HfO₂(001) (monoclinic, clean surface), surface Hf atom (bonded to 5 O, and to O and C of the adsorbate; 0.8 Å below the adsorbate-free surface's top heavy atom) beside intact adsorbed CO2, adsorbed at an areal density of 0.95/nm² by r²SCAN ΔSCF on r²SCAN+rVV10 geometries (remark: its lab check passed, but had no case like this; the surface is metastable, as it has a lower form; less sure for a transition metal in a compound) => core-level Hf 4f7/2 binding-energy shift (relative to the substrate's own line) 0.35 eV, initial-state part of the Hf 4f7/2 shift (relative to the substrate's own line) 0.11 eV, final-state (screening) part of the Hf 4f7/2 shift (relative to the substrate's own line) 0.24 eV